Computed values

Task: estimate the LAK on r2SCAN geometries result for a Zn atom (bonded to 4 O; 3.70 Å from the defect) at an O vacancy (charge +2; the missing O was bonded to 2 In and 1 Zn; nearest metals Zn at 2.8 Å, In at 2.9 Å, Zn at 3.2 Å, In at 3.3 Å and Ga at 3.6 Å) in amorphous InGaZnO4 of low density (5.53 g/cm³) (remark: such values missed their lab check; a learned potential made the glass).
Answer: C_Q(⁶⁷Zn) 11.6 MHz